Within r2SCAN meta-GGA, Ga3Hf2Sc (Amm2) is found to have a net magnetic moment μ of 0.00 μ_B/atom.
Within r2SCAN meta-GGA, As3Pd2Sr3 (Cmcm) is found to have a net magnetic moment μ of 0.00 μ_B/atom.
LiAgGa2Te4 (I-4) was studied in r2SCAN meta-GGA, where its net magnetic moment μ equals 0.00 μ_B/atom.
Within r2SCAN+U, Bi2MnO6Sc (C2/c) (remark: the magnetic order is undecided) is found to have a net magnetic moment μ of 0.00 μ_B/atom.